First-principles data

* SrOsO3 in C2/m: r2SCAN meta-GGA mean local plus induced spin moment per Os atom 0.99 μB
* Sr2MnPt4Sb3 in P-4m2: r2SCAN meta-GGA total DOS at the Fermi energy calculated with SOC 0.43 per eV per atom